(10-10) Fe6Ge2P surface (No. 189), t_film = 16.4 Å | PBEsol+DMFT | long-time d-shell moment in the paramagnet (maximum over sites) 2.318 μB | highest instantaneous on-site magnetic moment of the d electrons 2.601 μB
Hf2CoAl3 (No. 194), neutral Hf monovacancy, supercell size: 36 atoms | PBEsol+DMFT | long-time d-shell moment in the paramagnet (maximum over sites) 0.369 μB | highest instantaneous on-site magnetic moment of the d electrons 1.454 μB